| crystal | case | method | remark | share of the mode's kinetic energy (on a B 1.64 Å from the defect's C, the highest in share of 3 such) | share of the mode's kinetic energy (on a B 1.64 Å from the defect's C, the 2nd highest in share of 3 such) | share of the mode's kinetic energy (on a B 1.64 Å from the defect's C, the 3rd highest in share of 3 such) |
|---|---|---|---|---|---|---|
| c-boron arsenide | C–H complex (C_As–H_i), charge -1, C3v symmetry, local vibrational mode: the 4th highest of 7 found about its light atoms, mostly of atoms other than the defect's H and C, 2-fold degenerate, in a phonon gap | DFT-r2SCAN | further local modes may be missing | 0.16 | 0.15 | 0.15 |